Simulation summary

| Formula | Symmetry | experiment | Method | Result |
|---|---|---|---|---|
| InRhTiO5 | Cc | - | r²SCAN | crystal density 6.31 g/cm^3; energy relative to competing phases 42 meV per atom; cohesion energy 5.40 eV atom⁻¹ |
| GeMo2N4 | Aea2 | - | r²SCAN | crystal density 6.72 g/cm^3 |
| Ca4AuSb3 | Pnma | - | r²SCAN | crystal density 5.03 g/cm^3; energy relative to competing phases 56 meV per atom; cohesion energy 3.49 eV atom⁻¹ |
| W₂N₃ (ditungsten trinitride) | R-3c | - | r²SCAN | crystal density 12.62 g/cm^3; cohesion energy 6.62 eV atom⁻¹; DOS at EF 0.027 per eV per atom |
| Ni₁₀Co₇Fe₆Si₇O₄₀ | Cm | - | r²SCAN | crystal density 5.32 g/cm^3; energy relative to competing phases 37 meV per atom; cohesion energy 5.45 eV atom⁻¹ |
| GeTaN3 | R-3m | - | r²SCAN | crystal density 7.83 g/cm^3; energy relative to competing phases 116 meV per atom; cohesion energy 5.88 eV atom⁻¹ |
| Ag₂MnSe₃S | P1 | - | r2SCAN+rVV10 | crystal density 5.78 g/cm^3; energy relative to competing phases 23 meV per atom; cohesion energy 3.36 eV atom⁻¹; DOS at EF 0.26 per eV per atom |
| Al₂RuO₅ | C2/c | - | r²SCAN | crystal density 5.13 g/cm^3; energy relative to competing phases 76 meV per atom; cohesion energy 5.90 eV atom⁻¹ |
| Na₂CuNiF₆ | P2₁/c | - | r²SCAN | crystal density 4.12 g/cm^3; energy relative to competing phases 4 meV per atom; cohesion energy 4.04 eV atom⁻¹ |
| 2H delafossite CuCoO₂ | - | - | r2SCAN+U | crystal density 6.52 g/cm^3; energy relative to competing phases -16 meV per atom |
| GaSnTaS5 | P21/c | - | r2SCAN+rVV10 | crystal density 4.89 g/cm^3; energy relative to competing phases 49 meV per atom; cohesion energy 4.60 eV atom⁻¹ |
| YMn₂AlC | Cmcm | - | PBEsol | crystal density 5.67 g/cm^3; energy relative to competing phases 140 meV per atom; DOS at EF 0.72 per eV per atom |
| GaRuO₃ | P2₁/c | - | r²SCAN | crystal density 7.12 g/cm^3; energy relative to competing phases 107 meV per atom; cohesion energy 5.00 eV atom⁻¹; DOS at EF 0.24 per eV per atom |
| W₄B | Imm2 | - | r²SCAN | crystal density 17.89 g/cm^3; energy relative to competing phases 39 meV per atom; cohesion energy 7.73 eV atom⁻¹; DOS at EF 0.37 per eV per atom |
| CaSc₂O₄ (calcium scandium oxide) | C2/m | CaSc2O4 (Pnma): density = 3.89 g/cm³ | r²SCAN | crystal density 3.82 g/cm^3; energy relative to competing phases 71 meV per atom; cohesion energy 6.69 eV atom⁻¹ |
| ScSbSe₂ | P-1 | - | r2SCAN+rVV10 | crystal density 5.04 g/cm^3; energy relative to competing phases 45 meV per atom; cohesion energy 4.35 eV atom⁻¹; DOS at EF 0.04 per eV per atom |